clean GaAs(110), reaction H2S → SH* + H* (dissociative adsorption), 1.35 nm² surface cell by r2SCAN+rVV10 → net Bader charge of the reacting Ga atom at the saddle point 0.84 e, net Bader charge of the reacting As atom at the saddle point -0.61 e, net Bader charge of the reacting S atom at the saddle point -0.34 e, net Bader charge of the reacting H atom at the saddle point 0.08 e